Simulation summary

clean Mo(110) surface, reaction GaMe3 → C3H8Ga* + H* (by C-H scission; GaMe3 = trimethylgallium) at a full inhibitor layer of (dimethylamino)trimethylsilane (bound by SiMe3(NMe2) → SiC5H14N* + ½ H2; 2.0 per nm²), in-plane cell area 1.54 nm² by r2SCAN+rVV10 (remark: not checked against measurements; other bonds change too; the inhibitors move aside, over an unknown barrier; the top may be a constrained point on the way into the layer) -> transition-state energy referenced to the reactants at infinite separation 0.17 eV, E$_{TS}$(inhibited) − E$_{TS}$(uninhibited), each at its best site 1.67 eV
hydroxylated m-ZrO$_2$($\bar{1}$11) with 4.5 bridging OH/nm², reaction O-H* + Mo(NtBu)2(NMe2)2 → O-Mo(NtBu)2(NMe2)* + HNMe2 (Mo(NtBu)2(NMe2)2 = bis(tert-butylimido)bis(dimethylamido)molybdenum), in-plane cell area 1.33 nm² by ωB97M-V//r2SCAN+rVV10 (remark: r2SCAN+rVV10 missed its lab check on barriers; a lower path may exist) -> transition-state energy referenced to the reactants at infinite separation -1.56 eV
amorphous SiO$_2$ surface with an OH density of 4.1 nm⁻², reaction O-H* + HfCl4 → O-HfCl3* + HCl at a full inhibitor layer of trimethoxy(propyl)silane (bound by Si(nPr)(OMe)3 + H* → SiC5H13O2* + CH4O; 2.8 per nm²), less one molecule per cell,, in-plane cell area 1.45 nm² by ωB97M-V//r2SCAN+rVV10 (remark: not checked against measurements; an unconfirmed saddle; one patch of a glass that a learned potential made; the slab has a lower form) -> transition-state energy referenced to the reactants at infinite separation -0.84 eV, reaction barrier from the adsorbed state 0.53 eV, E$_{TS}$(inhibited) − E$_{TS}$(uninhibited), each at its best site -0.12 eV
amorphous Si$_3$N$_4$ film surface with NH$_2$ and NH site densities of 4.3 and 4.3 nm⁻², respectively, reaction N-H* + HfCp(NMe2)3 → N-Hf(C5H5)(NMe2)2* + HNMe2 (HfCp(NMe2)3 = (cyclopentadienyl)tris(dimethylamido)hafnium) at a full inhibitor layer of acetylacetone (enol) (bound by Hacac + NH2* → C5H7O2* + NH3; 3.4 per nm²), in-plane cell area 1.16 nm² by rev-vdW-DF2//r2SCAN+rVV10 (remark: not checked against measurements; from a constrained structure, not a true saddle; its edge-sharing tetrahedra may be unusually reactive; one patch of a glass that a learned potential made; the slab has a lower form) -> transition-state energy referenced to the reactants at infinite separation 7.37 eV, reaction barrier from the adsorbed state 7.93 eV, E$_{TS}$(inhibited) − E$_{TS}$(uninhibited), each at its best site 7.67 eV
clean W(110) surface, reaction [S]* + SiH(NMe2)3 → NMe2* + [S]SiH(NMe2)2* (SiH(NMe2)3 = tris(dimethylamino)silane) at a full inhibitor layer of butanethiol (bound by BuSH → C4H9* + S* + ½ H2; 2.7 per nm²), in-plane cell area 1.48 nm² by optB88-vdW//r2SCAN+rVV10 (remark: not checked against measurements; an unconfirmed saddle) -> transition-state energy referenced to the reactants at infinite separation 1.81 eV, reaction barrier from the adsorbed state 2.90 eV
SiO$_2$ glass with six Si atoms per OH group (represented by Si$_{36}$O$_{75}$H$_6$), reaction Si-OH + HF → Si-F + H2O of one molecule with one Si-OH bond, attack at Si in 4-fold O coordination, leaving O attached to 1 H and 1 Si with a bond angle of 122°, at one 1.62 Å bond selected for a low-energy TS by r2SCAN+rVV10 (remark: barely checked against measurements; the glass is a bond-switching model; probably about 0.2 eV too low, to judge by coupled cluster on molecules; the highest of 2 saddles; counted from a lower form of the glass) -> E(TS) − E(free molecule) − E(empty glass) 0.36 eV
amorphous Si:H at 10 at.% H concentration (cell composition H$_{12}$Si$_{108}$), reaction Si-Si + H2O → Si-OH + H-Si of one molecule with one Si-Si bond, representative site, bond length 2.34 Å, first shell of attacked Si: 4 Si, first shell of leaving Si: 4 Si at 106°, 106°, 109° to the bond by r2SCAN+rVV10 (remark: barely checked against measurements; a learned potential made the glass; other bonds change too; some cells of the glass have a lower form; probably about 0.2 eV too low, to judge by coupled cluster on molecules; the highest of 2 saddles; a higher saddle may lie on the way) -> E(TS) − E(free molecule) − E(empty glass) 1.97 eV
H-saturated 4H-SiC(000$\bar{1}$) with single-bilayer steps, reaction SiH2(g) + H* → SiH3* (insertion in a surface bond) at a surface Si atom at a step's edge, in-plane supercell area 2.62 nm² by HSE06-D3(BJ)//r2SCAN+rVV10 (remark: not checked against measurements; a structure isn't fully relaxed) -> apparent barrier referenced to separated reactants -1.05 eV
Si(111) covered by 1 ML H (one per top Si atom), etch step I(g) → I (on the site's own Ge), with the surface's Ge-I parted (the first reaction of I• near the Ge-Si back bond of (*Si)GeI3), 1.15 nm² slab cell by HSE06-D3(BJ)//r2SCAN+rVV10 with a ωB97M-V cluster correction (remark: r2SCAN+rVV10 missed its lab check on barriers; a barrierless path may exist; another bond may react more easily; its electronic state is in doubt; semilocal DFT tends to lower or remove radicals' barriers; without the halogen atom's spin-orbit coupling) -> energy of the TS referenced to the separated reactants 1.01 eV
vitreous SrTiO$_3$, reaction Sr-O + H2O → Sr-OH + H-O of one molecule with one Sr-O bond, at one 2.41 Å bond picked for a low product, with the attacked Sr bonded to 7 O, and the leaving O to 1 Ti and 3 Sr at angles of 98°, 112° and 116° to the bond by r2SCAN on r2SCAN+rVV10 geometries (remark: barely checked against measurements; a learned potential made the glass; other bonds change too; probably about 0.2 eV too low, to judge by coupled cluster on molecules; the search is unsure in glasses with a metal; the attacked bond doesn't fully break) -> E(TS) − E(free molecule) − E(empty glass) -0.41 eV, reaction barrier measured from the molecule's most stable state beside the bond 0.58 eV
wurtzite CoO(0001) with 5.7 bridging OH per nm² (a model of native cobalt oxide), reaction Ru(EtCp)2 → C14H17Ru* + H* (by C-H scission, and then H2O leaves to the gas; Ru(EtCp)2 = bis(ethylcyclopentadienyl)ruthenium) at a full inhibitor layer of acetylacetone (enol) (bound by Hacac + OH* → C5H7O2* + H2O; 2.8 per nm²), in-plane cell area 1.40 nm² by r2SCAN+rVV10 (remark: not checked against measurements; from a constrained structure, not a true saddle; other bonds change too; the highest top is that of the by-product's leaving; the true top may be higher) -> transition-state energy referenced to the reactants at infinite separation 2.59 eV, reaction barrier from the adsorbed state 3.40 eV, energy of an earlier top, at which the bonds change (relative to the separated reactants) 1.69 eV
hydroxylated monoclinic HfO2(-111), with 2.3 terminal OH and 2.3 bridging OH per nm², reaction O-H* + MoOCl4 → O-MoOCl3* + HCl (first ligand exchange), 1.31 nm² cell by ωB97M-V//r2SCAN+rVV10 (remark: r2SCAN+rVV10 missed its lab check on barriers; a lower path may exist) -> apparent barrier referenced to separated reactants -0.96 eV, reverse barrier height with respect to the products in their adsorbed state 1.39 eV